Q: What does r2SCAN-L give for neutral C in an interstitial position (C_i) in InAuCuBi [P3m1] (36-atom cell)?
A: The DOS within ~0.4 eV of EF is 0.373 states/eV per atom.

Q: What does r2SCAN+SOC give for a substitutional Pb impurity at the Al site (Pb_Al) (site 2 of 5) in La2AuAl7 [P4mm] (1 in 28)?
A: The DOS within ~0.4 eV of EF is 0.377 states/eV per atom.

Task: estimate the HISS result for a neutral Lu-on-Ag antisite in LuAg4 [C2/m] (30-atom cell).
Answer: DOS within ~0.4 eV of EF 0.243 states/eV per atom

Task: estimate the DFT-PBEsol result for a substitutional Na impurity at the Pd site (Na_Pd) in L12 FePd3 [Pm-3m] (1 in 24).
Answer: DOS within ~0.4 eV of EF 1.009 states/eV per atom, spin polarization around the Fermi energy -54.70 %, M_tot per cell 32.82 Bohr magnetons and largest on-site spin moment 3.293 Bohr magnetons